{"compound": "a single Ru adatom at a B step (with a triangular microfacet) of Ir(111)", "method": "r²SCAN+rVV10", "remark": "functionals disagree on its spin", "distance to the nearest Ir atom (at the step's foot) [Å]": 2.53, "Bader charge (at the step's foot) [e]": 0.37, "magnitude of its Hirshfeld spin moment (at the step's foot) [μB]": 2.18}